[PET-OMat-S+D3(BJ) (machine-learned potential)] CdGaAsSe (R3m, #160): V/N = 25.6 Å³/atom
[optPBE-vdW] MnIr5 (P2/m, #10): V/N = 14.3 Å³/atom
[HSE06] Na2YSbO4 (P2/m): V/N = 14.0 Å³/atom
[PET-OMat-S+D3(BJ) (machine-learned potential)] Ga6As5Sb (Pmm2, #25): bulk modulus K = 63 GPa